DFT results

As measured, NiO (Fm-3m) has a bulk modulus of 199 GPa (bunsenite, 298 K, isothermal). According to r2SCAN+U+rVV10, NiO (Fm-3m) has a bulk modulus of 219 GPa.

According to r²SCAN, HfTa8Pt8AuAl9 (P31m) has a bulk modulus of 182 GPa.

At the r²SCAN level, TiV2C3 (P21/m) shows a bulk modulus of 302 GPa.

According to r²SCAN, NbMoCH (P4/mmm) has a bulk modulus of 286 GPa.

According to r2SCAN+rVV10, PbSe3 (P21/m) has a bulk modulus of 20 GPa.

According to r2SCAN+U, NiSnSi2O7 (C2) has a bulk modulus of 173 GPa.

At the PBEsol level, Sc3NbP4 (P63/mmc) shows a bulk modulus of 124 GPa.

At the r²SCAN level, V5SiC2 (I4/mcm) shows a bulk modulus of 255 GPa.

According to r²SCAN, Cs3SrBiZrTe3 (P21) has a bulk modulus of 16 GPa.

At the r2SCAN+rVV10 level, LuHfPO2 (P3m1) shows a bulk modulus of 166 GPa.

At the r²SCAN level, In6WO12 (R-3) shows a bulk modulus of 174 GPa.

According to r2SCAN+rVV10, Pd2SiSe4 (I41/amd) has a bulk modulus of 68 GPa.